DFT results

With r2SCAN+SOC, we obtain for a tungsten substitutional on zirconium (W(Zr)) in Al₅Ni₂Zr (space group I4/mmm) (1 of 5 replaced) a N(E) within ~0.4 eV of E_F of 0.276 states/eV per atom.
Calculations on the (110) surface of MgNbCo2 (space group Fm-3m) (10.6 Å film) with HISS yield a N(E) within ~0.2 eV of E_F of 0.378 states/eV per atom, a DOS spin polarization near E_F of 8.06 % and a largest single-site spin moment (m_max) of 1.769 Bohr magnetons.
With MS0, we obtain for the (110) surface of BeZnS2 (space group I-42d) (3.6 Å film) (remark: doubtful: it includes the strain energy of another functional's geometry) a surface energy per unit area of 0.42 J m⁻².
With DFT (PBEsol), we obtain for a tin substitutional on antimony (Sn(Sb)) in MgRa₂Sb₂ (space group Ibam) (1 of 12 replaced) (remark: doubtful: it relaxed to a cell whose proportions differ from the given one's by over 8%) a net spin magnetic moment per cell of 1 Bohr magnetons and a largest single-site spin moment (m_max) of 0.207 Bohr magnetons.
With DFT (PBEsol), we obtain for Cu₇Ag₃ (110) (space group P4mm) (slab thickness = 7.7 Å) (remark: doubtful) a N(E) within ~0.2 eV of E_F of 0.329 states/eV per atom.
With r2SCAN meta-GGA, we obtain for a neutral chromium self-interstitial (Crᵢ) in AlCr₃Zn₂Se₈ (space group R3̄m) (28-atom supercell) a net spin magnetic moment per cell of 23.93 Bohr magnetons and a largest single-site spin moment (m_max) of 3.903 Bohr magnetons.
With MACE-MPA-0 (machine-learned potential), we obtain for a neutral nitrogen self-interstitial (Nᵢ) in Al₅InN₃P₃ (space group P3m1) (48-atom cell, μ_i = μ_i(pure element)) a ΔE_f of -1.82 eV.
Calculations on a neutral Ti vacancy (15-fold site) in Ti4Al3 (space group Cmmm) (28-atom cell) with WC yield a N(E) within ~0.4 eV of E_F of 0.810 states/eV per atom.
Calculations on Co₃Nb₂Ge (101̄0) (space group P6₃/mmc) (slab thickness = 12.6 Å) with DFT (PBEsol) yield a N(E) within ~0.2 eV of E_F of 1.196 states/eV per atom.
Calculations on a neutral hafnium vacancy (V(Hf)) in rock-salt hafnium(IV) carbide (carbon-rich, 54 atoms/cell) with SevenNet-0 (machine-learned potential) (remark: doubtful: the cell's symmetry or starting geometry may have kept it from a lower structure) yield a ΔE_f of 5.44 eV.
Calculations on a neutral copper-on-germanium antisite (Cu(Ge)) in Cu₆YGe₂ (space group P4/mmm) (36-atom supercell) with DFT (PBEsol) yield a N(E) within ~0.4 eV of E_F of 0.346 states/eV per atom.
With HSE06 hybrid DFT, we obtain for GaCo₈ (001) (space group I4/mmm) (slab thickness = 7.0 Å) (remark: doubtful: the cells may be in different spin or electronic states, so their differences needn't come from the stated change) a N(E) within ~0.2 eV of E_F of 0.172 states/eV per atom, a DOS spin polarization near E_F of 37.75 % and a largest single-site spin moment (m_max) of 2.079 Bohr magnetons.
With HSE06 hybrid DFT, we obtain for the (11-20) surface of Ru5Ni3 (space group P3m1) (4.0 Å film) a N(E) within ~0.2 eV of E_F of 0.410 states/eV per atom, a DOS spin polarization near E_F of 13.86 % and a largest single-site spin moment (m_max) of 1.264 Bohr magnetons.
Calculations on PdIrLa₂ (010) (space group Amm2) (slab thickness = 7.9 Å) with mBEEF yield a WF of 2.73 eV.
Calculations on SnPb₃Se₄ (100) (space group I4/mmm) (slab thickness = 6.1 Å) with HISS yield an E_vac − E_VBM of 4.71 eV.
Calculations on Pt substituting for Ti in rhombohedral BaTiO3 (space group R3m) (1 in 9) with HSE06 hybrid DFT (remark: doubtful: it includes the strain energy of another functional's geometry) yield a substitution energy of 8.50 eV.
With SG4, we obtain for Cu₆Ag (110) (space group Immm) (slab thickness = 6.3 Å) a N(E) within ~0.2 eV of E_F of 0.342 states/eV per atom.
With r2SCAN meta-GGA, we obtain for Al₄Ni₃Ru₂Ti (110) (space group P4mm) (slab thickness = 4.2 Å) an avg. NN distance r_NN of 2.452 Å, an extent of the slab's atomic coordinates along the surface normal of 2.326 Å and a minimum atomic pair distance r_min of 2.404 Å.
Calculations on the (100) surface of KAuCl2 (space group C2/m) (4.1 Å film) with DFT (PBEsol) yield an avg. NN distance r_NN of 2.462 Å and a minimum atomic pair distance r_min of 2.253 Å.
With DFT (PBEsol), we obtain for ZnHg₂MgS₄ (112̄0) (space group R3m) (slab thickness = 8.0 Å) a surface energy per unit area of 0.35 J m⁻².
Calculations on a neutral hafnium vacancy (V(Hf)) in Ni₇HfAs₂ (space group I4/mmm) (50-atom supercell) with DFT (PBEsol) yield a N(E) within ~0.4 eV of E_F of 0.543 states/eV per atom.
Calculations on a neutral oxygen vacancy (V(O)) (site 3 of 3) in Fe₂P₂O₇ (iron(II) diphosphate) (space group C2/m) (33-atom supercell) with r2SCAN meta-GGA (remark: doubtful: the run may have ended in a false, metastable or unconverged electronic or spin state) yield a calculated max. energy gap near E_F of 0.778 eV and a calculated gap between the highest occupied and lowest unoccupied levels of 0.281 eV.
With HSE06 hybrid DFT, we obtain for a neutral N vacancy (site 2 of 4) in Ti3V2CN4 (space group I4mm) (50-atom cell) a N(E) within ~0.4 eV of E_F of 0.325 states/eV per atom.
Calculations on GaInAg₂Y₄ (112̄0) (space group R3̄m) (slab thickness = 12.8 Å) with r2SCAN+D3(BJ)-ATM yield a N(E) within ~0.2 eV of E_F of 0.650 states/eV per atom.